DFT results

(0001) C₃CoN₃Sr₃ surface (space group P6₃/m, hexagonal), top layer C3CoN3Sr3, then C3CoN3Sr3
functional: r2SCAN
filled surface states above valence top: 0.53 eV
empty surface states below conduction bottom: 0.13 eV
tensile surface stress averaged over directions: 1.0 N/m

(131) zinc tantalate surface (space group Pbcn, orthorhombic), top layer 2 O, then O and 2 O, from the bulk band edges
functional: r2SCAN
electron affinity: 4.15 eV

Mg₆O₈Ti (space group Fm3̄m, cubic), Cl substitutional on O, Wyckoff position 24e at (0.23, 0, 0)
functional: r2SCAN with HSE06 band edges
unpaired electrons (charge +1): 0.00
unpaired electrons (charge 0): 1

(101) D023 zirconium trialuminide surface, top layer a half layer of Al, then Al, Al and Zr
functional: r2SCAN
work function: 4.44 eV
experimental value: ZrAl3 (phase not stated): work function 3.31 eV (1400 K, approximate)

SmCuSn (space group P63mc), (10-10) surface, ending in CuSn over 2 Sm
functional: r2SCAN
work function: 4.41 eV

S₃SbTl₃ (space group R3m, rhombohedral), vacant Sb site, Δμ at the growth limit of lowest defect ΔH_f
functional: r2SCAN+rVV10 with HSE06 band edges
remark: further charges may be stable
formation energy with Fermi level at valence band top (charge +3): 0.43 eV
formation energy with Fermi level at valence band top (charge +2): -0.12 eV
formation energy with Fermi level at valence band top (charge +1): 0.14 eV
formation energy with Fermi level at valence band top (charge -1): 2.07 eV
formation energy with Fermi level at valence band top (charge -2): 3.83 eV
formation energy with Fermi level at valence band top (charge -3): 4.70 eV

Dy2Cu(SO4)2(TeO3)2 (space group P-1), (011) surface, ending in half a plane of O over half a plane of S2O2, O, half a plane of O and Dy, from the bulk band edges
functional: r2SCAN
remark: 4f levels left out
ionization potential: 8.65 eV

bixbyite In2O3 (space group Ia-3), Ti on In's site next to Zn on In's site
functional: PBE0
binding energy (positive if they attract) (Ti_In(+1) + Zn_In(0) → Ti_In–Zn_In(+1)): 0.28 eV
binding energy (positive if they attract) (Ti_In(+1) + Zn_In(-1) → Ti_In–Zn_In(0)): 0.50 eV

NbPt3 (space group Pmmn), (100) surface, ending in NbPt3 over NbPt3
functional: r2SCAN
outer atoms move out from slab middle (Nb): -0.16 Å
outer atoms move out from slab middle (Pt): 0.00 Å

(101̄1) Cu₂GaSr surface (space group R3̄m, rhombohedral), top layer Cu, then Sr
functional: r2SCAN
work function: 3.32 eV

pyrite-type MgTe2 (space group Pa-3), (100) surface, ending in Te over Mg, from the bulk band edges
functional: HSE06
electron affinity: 3.70 eV

zinc blende gallium arsenide (space group F4̄3m, cubic), Cu substitutional on Ga paired with a vacant As site
functional: HSE06
remark: v_As can rearrange into a lower defect
binding energy (positive if they attract) (Cu_Ga(0) + v_As(+1) → Cu_Ga–v_As(+1)): 1.64 eV
binding energy (positive if they attract) (Cu_Ga(-2) + v_As(+1) → Cu_Ga–v_As(-1)): 1.27 eV

Ag2SnGeS4 (space group Pmn21), N on S's site, site 2a at 0 0.66 0.61
functional: r2SCAN with HSE06 band edges
unpaired electrons (charge 0): 1
unpaired electrons (charge -1): 0.00

RbBS3 (space group P21/c), N on S's site, site 4e at 0.06 0.7 0.87, in the growth that favours it most
functional: r2SCAN with HSE06 band edges
formation energy with Fermi level in mid gap: 2.27 eV

Ni(O2)2F2 (space group Pca21), (100) surface, ending in O over O and O
functional: r2SCAN+rVV10
surface energy: 0.10 J/m2

(112) barium cobalt vanadate surface (space group I4₁/acd, tetragonal), top layer a half layer of O, then O, a half layer of Ba₂O₂, V, Co, a half layer of O and O
functional: r2SCAN+U
moment within spheres of topmost atoms (Co): 2.46 μB